Calculations on neutral antisite Ta on the Ti sublattice in AlTaTiC (P6_3mc) (periodic cell with 32 atoms) with DFT (PBE) yield a mean outward shift of the defect site's first shell of neighbours of 0.014 Å and a largest shift of a host atom of 0.022 Å.
Calculations on a neutral Al vacancy in Ga2AlN3 (P3m1) (24-atom cell) with DFT (PBE) yield a mean outward shift of the defect site's first shell of neighbours of 0.259 Å and a largest shift of a host atom of 0.301 Å.